Computed values

compound	symmetry	case	functional	result
CaSi8Y3	P-4m2	-	r²SCAN	DOS(E_F) 0.35 per eV per atom
Nb5Si3	I4/mcm	-	r²SCAN	plasma energy ħω_p 2.99 eV; root-mean-square Fermi velocity 3.39 ×10⁵ m/s; λ × ρ_0 20.3 ×10⁻¹⁶ Ω m²; smallest intraband plasma frequency 2.83 eV; largest principal plasma frequency 3.07 eV; best-axis ρλ 19.0 ×10⁻¹⁶ Ω m²
O5PTiTl	Pna2_1	-	r²SCAN	computed direct band gap deformation potential ∂E_g,dir/∂ln V 3.94 eV; bulk modulus of elasticity 89.7 GPa
Ir3Mg2Sn	R-3m	193Ir Mössbauer parameters	r²SCAN	δ_IS (Ir, rel. to Ir metal) 0.02 mm/s